DFT results

CaPbMnCl6 (space group P-31c, no. 163); r2SCAN+U+rVV10; sizes of spin moments (with spin-orbit coupling, Mn) 4.49 μB
AgGeTe2 (space group Pmn21); HSE06; calculated band gap with spin-orbit coupling 0.00 eV